First-principles data

quartz (silica) (P3₂21, no. 154), interstitial platinum (Ptᵢ), charge +1, spin 1/2, about C2 symmetry, nucleus: Si with 4 O at 1.59 to 1.68 Å, 2.92 Å from the atom with the most spin, mean of 2 alike
functional: DD-PBE0 on HSE06 geometries
atomic spin population (Voronoi partitioning): 0.001 electrons

beta-silicon nitride, oxygen-oxygen pair (Oᵢ–O_N), charge 0, spin 1/2, on the N site with 3 Si at a mean 1.73 Å, about Cs symmetry, nucleus: Si with 1 O at 1.64 Å and 3 N at 1.71 to 1.73 Å, part of the defect, 1.64 Å from the atom with the most spin
functional: PBEsol on HSE06 geometries
atomic spin population (Voronoi partitioning): -0.006 electrons

4H-silicon carbide (P6₃mc, no. 186), vacancy-carbon pair (VSi–CSi), 4H polytype, charge -3, spin 1/2, on the hexagonal site of Si and the quasi-cubic site of Si, about Cs symmetry, nucleus: Si with 4 C at 1.86 to 1.92 Å, 1.88 Å from the atom with the most spin, mean of 2 alike
functional: DD-PBE0 on HSE06 geometries
atomic spin population (Voronoi partitioning): 0.008 electrons

diamond cubic Si (Fd-3m), C on Si's site next to Sb on Si's site, charge 0, spin 1/2, about C3v symmetry, nucleus: C with 3 Si at 1.94 Å and 1 Sb at 2.58 Å, part of the defect and with the most spin
functional: r²SCAN on HSE06 geometries
atomic spin population (Voronoi partitioning): 0.297 electrons

monoclinic hafnium oxide, vacancy-magnesium pair (VO–MgHf), charge -1, spin 1/2, on the O site with 3 Hf at a mean 2.08 Å, about C1 symmetry, nucleus: Hf with 6 O at 2.03 to 2.23 Å, with the most spin
functional: HSE06
atomic spin population (Voronoi partitioning): 0.340 electrons
s-projected spin magnetization within the atom's PAW sphere: 0.007 electrons
local p-channel spin population (PAW-sphere projection): 0.009 electrons
integrated d spin density inside the atomic PAW sphere: 0.150 electrons

zinc blende SiGe (F4̄3m, no. 216), interstitial carbon (Cᵢ), an ordered alloy, charge +1, spin 1/2, about C2v symmetry, nucleus: Si with 4 Ge at 2.38 to 2.40 Å, 5.39 Å from the atom with the most spin, mean of 4 alike
functional: PBEsol on HSE06 geometries
remark: sensitive to the k-mesh
atomic spin population (Voronoi partitioning): 0.009 electrons